HSE06, with r2SCAN's spin-orbit correction run on orthorhombic HgZnAsI (Pna2₁), wavelength: 355, thickness: 2000, diameter: 80, bias: 5, gap: HSE06, bands: semilocal finished: computed photodiode E_g = 2.65 eV
HSE06, with r2SCAN's spin-orbit correction run on monoclinic PbSn₇O₁₆ (P2) finished: computed photodiode E_g = 2.67 eV
HSE06, with r2SCAN's spin-orbit correction run on monoclinic Ca₂CdO₂Cl₂ (C2/m) finished: computed photodiode E_g = 4.86 eV
HSE06, with r2SCAN's spin-orbit correction run on triclinic CeHf₇O₁₆ (P1̄) finished: computed photodiode E_g = 3.75 eV
HSE06, with r2SCAN's spin-orbit correction run on trigonal Hg₃HfTe₂Br₆ (P3̄m1), wavelength: 355, thickness: 2000, diameter: 50, bias: 3, gap: HSE06, bands: semilocal finished: computed photodiode E_g = 3.24 eV
HSE06, with r2SCAN's spin-orbit correction run on rhombohedral MgGe₄S₂ (R3̄m), wavelength: 850, thickness: 1500, diameter: 30, bias: 3, gap: HSE06, bands: hse06, electron mobility: 640, hole mobility: 277 (remark: with an input set by hand) finished: computed photodiode E_g = 1.13 eV
HSE06, without spin-orbit coupling run on monoclinic CaP₄ (P2₁/c), wavelength: 630, thickness: 600, diameter: 10, bias: 0.5, gap: HSE06, bands: semilocal finished: computed photodiode E_g = 1.09 eV
HSE06, with r2SCAN's spin-orbit correction and a shift set by hand run on orthorhombic HgGeSe₃ (P222₁), wavelength: 980, thickness: 1500, diameter: 20, bias: 2, gap: HSE06, bands: hse06, shift: -0.5 (remark: with an input set by hand) finished: computed photodiode E_g = 1.01 eV
HSE06, with r2SCAN's spin-orbit correction run on Mg3TeO6 (R-3), wavelength: 193, thickness: 1200, diameter: 40, bias: 3, gap: HSE06, bands: semilocal finished: computed photodiode E_g = 5.11 eV
HSE06, with r2SCAN's spin-orbit correction run on rhombohedral Hf₃ON₃Cl (R3̄m), wavelength: 248, thickness: 2000, diameter: 50, bias: 3, gap: HSE06, bands: semilocal finished: computed photodiode E_g = 2.95 eV
HSE06, with r2SCAN's spin-orbit correction run on tetragonal ordered Ba₀.₈Sr₀.₂O (I4/m), wavelength: 248, thickness: 2000, diameter: 80, bias: 5, gap: HSE06, bands: semilocal finished: computed photodiode E_g = 3.44 eV
HSE06, with r2SCAN's spin-orbit correction run on tetragonal Cs₂MgH₂F₂ (I4/mmm), wavelength: 248, thickness: 2000, diameter: 50, bias: 3, gap: HSE06, bands: semilocal finished: computed photodiode E_g = 4.65 eV
HSE06, with r2SCAN's spin-orbit correction run on rhombohedral HfTaN₃ (R3̄), wavelength: 355, thickness: 2000, diameter: 80, bias: 5, gap: HSE06, bands: semilocal, permittivity: 11.3 (remark: with an input set by hand) finished: computed photodiode E_g = 2.82 eV
HSE06, with r2SCAN's spin-orbit correction run on tetragonal Bi₂ThO₄Cl₂ (I4/mmm), wavelength: 248, thickness: 2000, diameter: 80, bias: 5, gap: HSE06, bands: semilocal finished: computed photodiode E_g = 2.73 eV
HSE06, with r2SCAN's spin-orbit correction run on hexagonal CaAs₂O₆ (P6₃/mcm), wavelength: 193, thickness: 2000, diameter: 80, bias: 5, gap: HSE06, bands: semilocal finished: computed photodiode E_g = 5.65 eV
HSE06, with r2SCAN's spin-orbit correction run on triclinic YSbO₄ (P1̄), wavelength: 193, thickness: 1000, diameter: 30, bias: 2, gap: HSE06, bands: semilocal finished: computed photodiode E_g = 4.35 eV
HSE06, with r2SCAN's spin-orbit correction run on rhombohedral ordered Ba₀.₂Ca₀.₈Se (R3̄m), wavelength: 355, thickness: 2000, diameter: 80, bias: 5, gap: HSE06, bands: semilocal finished: computed photodiode E_g = 2.58 eV
HSE06, without spin-orbit coupling run on CaO (P63/mmc), wavelength: 193, thickness: 2000, diameter: 50, bias: 3, gap: HSE06, bands: semilocal finished: computed photodiode E_g = 5.30 eV
HSE06, with r2SCAN's spin-orbit correction run on hexagonal CoAuO₂ (P6₃/mmc) finished: computed photodiode E_g = 1.29 eV
HSE06, without spin-orbit coupling run on AlHCl2 (Immm), wavelength: 193, thickness: 2000, diameter: 80, bias: 5, gap: HSE06, bands: semilocal finished: computed photodiode E_g = 5.47 eV
HSE06, with r2SCAN's spin-orbit correction run on rhombohedral ordered La₂Sn₁.₅Ge₀.₅O₇ (R3̄m), wavelength: 193, thickness: 1200, diameter: 40, bias: 3, gap: HSE06, bands: semilocal finished: computed photodiode E_g = 4.29 eV
HSE06, with r2SCAN's spin-orbit correction and a shift set by hand run on MoO3 (P21), wavelength: 355, thickness: 2000, diameter: 50, bias: 3, gap: HSE06, bands: semilocal, shift: 0.29 (remark: with an input set by hand) finished: computed photodiode E_g = 3.09 eV
HSE06, without spin-orbit coupling run on rhombohedral KBO₂ (R3̄c), wavelength: 200, thickness: 1200, diameter: 40, bias: 3, gap: HSE06, bands: semilocal finished: computed photodiode E_g = 5.98 eV
HSE06, with r2SCAN's spin-orbit correction and a shift set by hand run on monoclinic RuAs₄ (C2/c), wavelength: 980, thickness: 1000, diameter: 20, bias: 1, gap: HSE06, bands: hse06, shift: -0.28 (remark: with an input set by hand) finished: computed photodiode E_g = 0.60 eV